{"formula": "AlHf3N", "sg": "Cmcm", "case": "temperature: 1200", "xc": "PET-MAD, by classical dynamics at 300 K", "linear thermal expansion coefficient at 300 K from molecular dynamics with a universal interatomic potential [ppm/°C]": 9.2}
{"formula": "Ta3Ga2N", "sg": "P4132", "case": "temperature: 1600", "xc": "PET-MAD, by classical dynamics at 300 K", "linear thermal expansion coefficient at 300 K from molecular dynamics with a universal interatomic potential [ppm/°C]": 7.0}
{"formula": "TiGe", "sg": "Pnma", "case": "temperature: 1600", "xc": "PET-MAD, by classical dynamics at 300 K", "linear thermal expansion coefficient at 300 K from molecular dynamics with a universal interatomic potential [ppm/°C]": 12.0}
{"formula": "As5La6Se", "sg": "C2/m", "case": "temperature: 1800", "xc": "PET-MAD, by classical dynamics at 300 K", "linear thermal expansion coefficient at 300 K from molecular dynamics with a universal interatomic potential [ppm/°C]": 13.5}
{"formula": "NaCl-type BiSc", "case": "temperature: 1200", "xc": "PET-MAD, by classical dynamics at 300 K", "linear thermal expansion coefficient at 300 K from molecular dynamics with a universal interatomic potential [ppm/°C]": 13.2}
{"formula": "N2PtSr2", "sg": "I4/mmm", "case": "temperature: 1200", "xc": "PET-OMat, by classical dynamics at 300 K", "linear thermal expansion coefficient at 300 K from molecular dynamics with a universal interatomic potential [ppm/°C]": 17.2}
{"formula": "Nb5Cu4Si4", "sg": "I4/m", "case": "temperature: 1600", "xc": "PET-MAD, by classical dynamics at 300 K", "linear thermal expansion coefficient at 300 K from molecular dynamics with a universal interatomic potential [ppm/°C]": 8.6}